Formula, Symmetry, Functional, Remark, Formation energy [eV per atom]
In3Al2As2Bi3, Imm2, PET-OMAD-S+D3(BJ) (machine-learned potential), -, 0.07
beta1-V2H, -, r2SCAN+SOC, doubtful: it includes the strain energy of another functional's geometry, -0.18
Y4InAl, P-6m2, PBEsol, -, -0.36
MgPd2Zn, P4/mmm, SevenNet-0 (machine-learned potential), doubtful: it relaxed to a cell whose proportions differ from the given one's by over 8%, -0.68
AgCuTlInTe4, I-4, SCAN, doubtful: it includes the strain energy of another functional's geometry, -0.21
Mg3Pd2Ag3, P-62m, TPSS, doubtful: it includes the strain energy of another functional's geometry, -0.34
YAu5, P6/mmm, vdW-DF-cx, doubtful: it includes the strain energy of another functional's geometry, -0.36
ScRuGe, P-62m, SevenNet-0 (machine-learned potential), -, -0.83
Ge5SSeTe3, R3m, HSE06, -, -0.04
TiVC2, R3m, r2SCAN+rVV10, -, -0.62
LaH2I, P-3m1, LDA, -, -1.18
Zr3RhGa5, P-62m, rev-vdW-DF2, -, -0.68
Bi2ScInO, P4/mmm, optB88-vdW, -, -0.81
Ga2S5, C2/m, HSE06+D3(BJ), -, -0.53
SrSbAsO6, P312, AM05, -, -1.78
Ru3Al2Sn, P-3m1, optB88-vdW, doubtful: it includes the strain energy of another functional's geometry, -0.39